DFT results

Q: What does rev-vdW-DF2 give for an ordered monolayer of the alcohol C4H10O (R-OH → RO* + ½ H2, R = butyl) on bare Au(111) (3.92 molecules per nm², 2 per cell) (remark: this kind of calculation missed its lab check; such tilts were far too large; without the herringbone reconstruction)?
A: The mean tilt of the tails from the surface normal is 47.5 degrees.

Task: estimate the rev-vdW-DF2 result for an ordered monolayer of the thiol C7H8S (R-SH → RS* + ½ H2, R = benzyl) on pristine Ag(111) (coverage 3.97 molecules nm⁻², 2 per surface cell) (remark: this kind of calculation missed its lab check; without the metal adatoms that real thiolates bind; such tilts were far too large).
Answer: mean tilt of the tails from the surface normal 24.5 degrees